DFT results

Within PBEsol ΔSCF on r2SCAN+rVV10 geometries, a surface Mg atom (bonded to 5 O; level with the surface's top heavy atom; one of 16 alike) of bare MgO(100) surface is found to have a XPS chemical shift of Mg 2p3/2 from the substrate component of 0.74 eV.